Computed values

* LuCo3B2 (space group P6/mmm, no. 191): EV93 DOS near E_F (about ±0.4 eV) 0.617 states/eV per atom
* Na5Cl4Br (space group C2/m, no. 12), (110) surface plane, 3.8 Å thick: HSE06 mean NN distance 2.652 angstrom, height difference between the highest and lowest nuclei in the film 2.829 angstrom, minimum interatomic distance 2.599 angstrom
* Sr6Sb3O2 (space group I4/mmm, no. 139), (101) surface plane, 14.6 Å thick: HISS calculated E_gap 0.00 eV
* AgCu3 (space group P4/mmm, no. 123), neutral vacancy on the copper sublattice (next to 4 Ag and 8 Cu), 32-atom supercell: LDA DOS near E_F (about ±0.4 eV) 0.287 states/eV per atom
* CdSn4Se5, (001) film, thickness ≈ 15 Å, indexed as {100} in the underlying cubic cell, S substituted for the outermost Se: r2SCAN work function 4.09 eV
* fluorite-type NpH2, tantalum atom occupying a neptunium lattice site, substituted fraction x = 1/16: PBEsol (remark: not the ground state) length of lattice vector a 5.093 angstrom, mean dopant-site bond length (CN = 8) 1.947 angstrom, volume change per atom -3.120 %
* IrCu (space group P4/nmm, no. 129), (110) surface plane, 7.7 Å thick: HSE06 DOS near E_F (about ±0.2 eV) 0.654 states/eV per atom
* ScZrGa4 (space group F-43m), Ti substituting for Zr, 1 in 4: r2SCAN DOS near E_F (about ±0.4 eV) 0.398 states/eV per atom
* ZrTe2 (space group C2/m, no. 12), (010) surface plane, 7.7 Å thick: vdW-DF3-opt1 work function 5.05 eV
* Al4GaP3As2 (space group Cm, no. 8), (010) surface plane, 5.9 Å thick: HSE06 calculated smallest valence-to-conduction band gap at the same k-point 1.226 eV
* Sc3Sb2Te (space group C2/m, no. 12), (100) surface plane, 14.5 Å thick: r2SCAN surface energy 0.52 J/m2
* YPdAs (space group P63mc, no. 186), (11-20) surface plane, 6.4 Å thick: SevenNet-0 (machine-learned potential) surface energy 1.04 J/m2